DFT results

When RbNaAg4Au2S4 in C2/m is calculated with HSE06, the mean nearest-neighbour (NN) distance of rubidium for a coordination number of 18 is 3.977 Å and the mean nearest-neighbour (NN) distance of sodium for a coordination number of 18 is 3.967 Å.

When CoBa3O6 in C2/m (lattice parameters set to Ba3IrO6 values) is calculated with MACE-MPA-0 (machine-learned potential) (remark: without LO-TO splitting), the highest optical phonon frequency at Γ is 499 cm^-1.

When Cs3Bi2Br9 in P-3m1 (+3% biaxial strain in the (0001) plane) is calculated with PET-OMat-S (machine-learned potential), the E(ε) − E(0) is 3.459 meV atom⁻¹ and the ⟨σ_∥⟩ (tension positive) is 0.389 GPa.

When GaAgLaCa in F-43m is calculated with rSCAN, the electronic density of states near the Fermi level (within about 0.2 eV) is 0.612 states/eV per atom and the average Fermi velocity is 4.715 10⁵ m/s.

We ran rVV10 on 2H-VS2 in P6_3/mmc and found that its atomic volume is 17.9 Å^3/atom.

When W4TaMo in Cmmm is calculated with HSE06, the minimum optical phonon frequency ω_min at the Γ point (imaginary modes negative) is 153.2 cm^-1.

We ran LDA on ZrMoSe3Te in P3m1 (+1% biaxial strain in the (0001) plane) and found that its electronic density of states near the Fermi level (within about 0.2 eV) is 0.389 states/eV per atom, its E(ε) − E(0) is 1.345 meV atom⁻¹ and its ⟨σ_∥⟩ (tension positive) is 1.229 GPa.

We ran HSE06 on Hg2CdS2Se in C2 and found that its calculated bandgap energy is 1.81 eV.

When AlAuS2 in R-3m is calculated with r²SCAN+D4, the atomic volume is 19.1 Å^3/atom.

When CaSiF6 in Fm-3m is calculated with r²SCAN+rVV10+SOC, the enthalpy of formation is -3.79 eV per atom. As measured, CaSiF6 (tetragonal) has a formation enthalpy of -2824 kJ/mol, or -3.659 eV/atom (298.15 K).

We ran r²SCAN on CuAlS2 in P-4m2 (at 6 GPa) and found that its change in cell volume is -5.646 %.

When ScLi2RbSb2 in P-3m1 is calculated with LDA (remark: doubtful), the electron band mass is 0.71 m_e.

We ran OFR2 on Zn2RuLa3 in P4/mmm and found that its atomic volume is 24.3 Å^3/atom.

We ran PBEsol on Ag2V2C in R-3m and found that its ab-plane ρ × λ is 10.58 10⁻¹⁶ Ω m², its ρλ along the c-axis is 15.04 10⁻¹⁶ Ω m², its VRH Poisson's ratio is 0.324, its longitudinal sound velocity v_l (polycrystalline) is 5.310 km s⁻¹, its isotropic aggregate V_S is 2.711 km s⁻¹ and its Debye temperature from elastic constants is 383.1 K.

When Cu3YLa2O6 in C2/m is calculated with r²SCAN, the YCuO2–LaCuO2 mixing energy (R-3m endmembers as reference) is 8.125 meV atom⁻¹.

When Ni2TiMg in Fm-3m (lattice parameters set to MgZrNi2 values) is calculated with r²SCAN, the electronic density of states near the Fermi level (within about 0.2 eV) is 0.844 states/eV per atom, the average Fermi velocity is 3.874 10⁵ m/s, the maximum spin magnetic moment on a single atom is 0.000 Bohr magnetons, the direction-averaged Drude plasma frequency is 4.860 eV and the orientationally averaged ρλ figure of merit is 8.640 10⁻¹⁶ Ω m².

We ran PBEsol on ZrPbO3 in R-3 and found that its minimum optical phonon frequency ω_min at the Γ point (imaginary modes negative) is 86.25 cm^-1.

We ran LDA on Heusler GaMnCo2 in Fm-3m and found that its net magnetization is 1.01 Bohr magnetons per atom. As measured, GaMnCo2 (Fm-3m) has a saturation moment per atom of 1.01 μB (cubic Heusler).

When Bi2Mg2Sr in P-3m1 is calculated with HSE12s, the calculated bandgap energy is 1.13 eV.

When K2HSI in P2_1/m is calculated with vdW-DF3-opt1, the enthalpy of formation is -1.25 eV per atom.

When Sc2MoAl2Ga in C2/m is calculated with optB86b-vdW (remark: doubtful: it includes the strain energy of another functional's geometry), the Sc2MoAl3–Sc2MoGa3 mixing energy (R-3m endmembers as reference) is -6.760 meV atom⁻¹.

We ran LDA on Cd4Mg2SeSTe4 in Cm and found that its enthalpy of formation is -0.61 eV per atom.

When AlB7N8 in P3m1 (biaxial ε_∥ = +0.5%, (0001) plane) is calculated with PBEsol, the minimum optical phonon frequency ω_min at the Γ point (imaginary modes negative) is 128.2 cm^-1, the average lattice thermal conductivity at 300 K is 247.7 W/mK, the lattice thermal conductivity perpendicular to the c axis at 300 K is 318.1 W/mK, the phonon thermal conductivity along the c-axis at 300 K is 106.9 W/mK and the average lattice thermal conductivity of the isotopically pure crystal at 300 K is 326.9 W/mK.

We ran r²SCAN on YKFr2I6 in Fm-3m and found that its lattice parameter along the a axis is 12.70 Å, its density is 4.330 g/cc and its average nearest-neighbour interatomic distance is 3.341 Å.

When In4V2Hf in I4/mmm is calculated with PET-OMAD-S (machine-learned potential) (remark: doubtful: the cell is unstable against strain in DFT), the G_H is 47.82 GPa, the VRH Young's modulus is 126.0 GPa, the elastic constant C11 is 161.9 GPa, the elastic constant C12 is 129.4 GPa, the elastic constant C13 is 61.40 GPa and the elastic constant C33 is 209.9 GPa.

When Mo3W5 in P-4m2 is calculated with mBEEF (remark: doubtful), the electronic density of states near the Fermi level (within about 0.2 eV) is 0.414 states/eV per atom.

We ran r²SCAN+SOC on La2Zn3Al in Cm and found that its electronic density of states near the Fermi level (within about 0.2 eV) is 0.630 states/eV per atom.

When La3Sb2Te in P-3m1 is calculated with r²SCAN (remark: without LO-TO splitting), the highest optical phonon frequency at Γ is 142 cm^-1.

When BiCoS in Pmn2_1 is calculated with PET-OMat-S (machine-learned potential), the minimum optical phonon frequency ω_min at the Γ point (imaginary modes negative) is 82.78 cm^-1.

We ran HSE06 on Ag2IrMg6 in P-3m1 and found that its calculated bandgap energy is 0.00 eV.

We ran SCAN on MgNiCo2N in P4/mmm and found that its electronic density of states near the Fermi level (within about 0.2 eV) is 0.306 states/eV per atom, its spin polarization near E_F is -63.35 % and its maximum spin magnetic moment on a single atom is 1.498 Bohr magnetons.

We ran PBEsol on AgSbSn in Amm2 (remark: without LO-TO splitting) and found that its highest optical phonon frequency at Γ is 110 cm^-1.